{"compound": "alpha-Al2O3", "space_group": "R-3c", "system": "F on O's site next to Y on Al's site, charge 0, spin 1/2, about C1 symmetry, nucleus: F with 2 Al at 1.72 to 1.86 Å and 1 Y at 2.12 Å, part of the defect, 2.12 Å from the atom with the most spin", "method": "PBEsol on HSE06 geometries", "remark": "this charge is never the stable one; in a test radical the isotropic part was over 25% off the all-electron value", "isotropic ¹⁹F hyperfine coupling a [MHz]": 538, "axial ¹⁹F hyperfine coupling b (A∥ = a + 2b) [MHz]": 77.7}
{"compound": "reaction HCOOH* → HCOO* + H* on Ru(0001) precovered with 1.3 DMPD per nm²", "system": "1.59 nm² cell, dmpd: 2,4-dimethylpentadienyl", "method": "harmonic transition-state theory on rev-vdW-DF2", "remark": "this method missed its lab check on clean surfaces' barriers; any barrier to entering the layer is left out", "log10 of the reaction probability per collision from the gas (300 °C, if the layer doesn't block it)": 0.0}
{"compound": "zinc-blende GaAs", "space_group": "F-43m", "system": "N on As's site next to a vacancy of As, charge +3, Cs symmetry, atom: the defect's N, with 4 Ga as neighbours", "method": "r2SCAN", "single-atom (Einstein) wavenumber (stiffest axis, with all other atoms held) [cm-1]": 514, "single-atom (Einstein) wavenumber (middle axis, with all other atoms held) [cm-1]": 437, "single-atom (Einstein) wavenumber (softest axis, with all other atoms held) [cm-1]": 394}
{"compound": "lone tantalum adatom on monolayer MoSe2", "method": "r2SCAN+rVV10", "remark": "this method missed its lab check on barriers; the adatom is metastable, as it's lower once it enters or rearranges the surface; it may sink or react before it hops", "hopping diffusion barrier in the easiest direction [eV]": 0.701}
{"compound": "freestanding ZrO2 membrane with (-111) faces and 6 cation layers, derived from the monoclinic P21/c polymorph", "system": "1 substitutional Sr (Zr site, second cation layer) and 1 V_O per 44 Å² supercell, clean slab", "method": "r2SCAN+rVV10", "remark": "this method missed its lab check; includes a move of the O vacancy to the surface", "segregation energy from the film's middle (negative if favorable) [eV per Sr]": -0.793}
{"compound": "rutile (titanium dioxide)", "system": "Os_Ti, charge -1, spin 1/2, about C2h symmetry, nucleus: Ti with 6 O at 1.93 to 2.03 Å, 3.58 Å from the atom with the most spin, mean of 4 alike", "method": "PBEsol on HSE06 geometries", "remark": "hardly checked against measurements for such a metal", "isotropic ⁴⁷Ti hyperfine coupling a [MHz]": 0.05, "axial ⁴⁷Ti hyperfine coupling b (A∥ = a + 2b) [MHz]": 0.38}
{"compound": "a-InGaZnO4 (cooling rate 270 K/ps)", "system": "O atom (neighbours Zn at 1.97 Å (which has 4 O), In at 2.18 Å (6 O), In at 2.21 Å (5 O), In at 2.27 Å (4 O); 2.56 Å from the defect) at an O vacancy with one H 3.7 Å away (charge 0; as H on metal; the missing O was bonded to 2 In and 1 Ga; the metals nearest to the vacant site are In at 2.0 Å, Zn at 2.2 Å, Zn at 2.6 Å, Zn at 2.7 Å and Ga at 2.9 Å)", "method": "HSE06 on r2SCAN geometries", "remark": "a learned potential made the glass; it may ionize in a larger cell", "net s spin on the atom (in its PAW sphere) [electrons]": 0.016, "net p spin on the atom (in its PAW sphere) [electrons]": 0.071}
{"compound": "bilayer of GaSe-type Ga2SSe (S-Ga-Ga-Se from the bottom) on H-MoTe2 in AbA CbbC stacking", "system": "stacking order: bottom → top, anions: uppercase, in-plane lattices: strained to match", "method": "rev-vdW-DF2 with spin-orbit coupling", "remark": "not checked against measurements", "valence band maximum relative to the vacuum above (at K) [eV]": -4.810, "share of the valence band maximum on layer 1 from the bottom [%]": 100, "share of the valence band maximum on layer 2 from the bottom [%]": 0.00, "conduction band minimum relative to the vacuum above (at K) [eV]": -3.983, "share of the conduction band minimum on layer 1 from the bottom [%]": 100, "share of the conduction band minimum on layer 2 from the bottom [%]": 0.00}
{"compound": "Si(100)-(2×1), with one H on each dimer atom", "system": "band of the bend of SiH bonded to three Si (6 modes per cell) at the reacting site after the step Si-H* + Hf(OMe)4 → Si-Hf(OMe)3* + MeOH, 1.2 nm² cell", "method": "r2SCAN+rVV10", "remark": "not checked against measurements; the product may have lower forms", "infrared intensity (per cell, field normal to the surface) [km/mol]": 1.5}
{"compound": "a-InGaZnO (In:Ga:Zn = 2:3:1)", "system": "O atom (of those within 4 Å) whose 1s level changes most at an O vacancy (charge 0)", "method": "r2SCAN with a full core hole", "remark": "such values missed their lab check; a learned potential made the glass; some sites may ionize in a larger cell; some sites include a lasting rearrangement of the glass", "shift of the onset of the O K-edge absorption (relative to the same atom without the defect, mean over the 3 sites where it's bonded to 3 In and 1 Zn) [eV]": -0.45, "shift of the onset of the O K-edge absorption (relative to the same atom without the defect, mean over the 5 sites where it's bonded to 1 In and 2 Ga) [eV]": -0.41, "shift of the onset of the O K-edge absorption (relative to the same atom without the defect, mean over the 4 sites where it's bonded to 1 In, 1 Ga and 1 Zn) [eV]": -0.07, "shift of the centroid of the O K-edge absorption (relative to the same atom without the defect, mean over 32 sites) [eV]": -0.05, "shift of the centroid of the O K-edge absorption (relative to the same atom without the defect, lowest of 32 sites) [eV]": -0.81, "shift of the centroid of the O K-edge absorption (relative to the same atom without the defect, highest of 32 sites) [eV]": 0.52}
{"compound": "AlH(CH3)I on Al/Cu-terminated θ-CuAl2(101)", "method": "RPBE//rev-vdW-DF2", "remark": "the same calculation in rev-vdW-DF2 missed its lab check on binding energies", "harmonic free energy of adsorption at 10 Pa (200 °C) [eV]": 0.46, "harmonic free energy of adsorption at 10 Pa (300 °C) [eV]": 0.73, "harmonic free energy of adsorption at 10 Pa (400 °C) [eV]": 1.00}
{"compound": "aqueous cleavage of the Si-O bond of Si-OH at a corner of the cage Si4O6, whose other corners bear H (a cluster model of SiO2) by water", "system": "model with 3 extra explicit waters, reacting associatively in pure water", "method": "ωB97M-V/C-PCM//B3LYP-D4", "remark": "this method missed its lab check", "Gibbs energy of the reactant complex relative to the separated reactants (25 °C) [kJ/mol]": 14.4, "Gibbs energy of the first transition state relative to the separated reactants (Si-O forms, 25 °C) [kJ/mol]": 36.6, "Gibbs energy of the first intermediate relative to the separated reactants (adduct, 25 °C) [kJ/mol]": 30.1, "Gibbs energy of the second intermediate relative to the separated reactants (adduct, 25 °C) [kJ/mol]": 56.9, "Gibbs energy of the third intermediate relative to the separated reactants (adduct, 25 °C) [kJ/mol]": 31.4, "Gibbs energy of the fourth transition state relative to the separated reactants (Si-O breaks, 25 °C) [kJ/mol]": 37.1}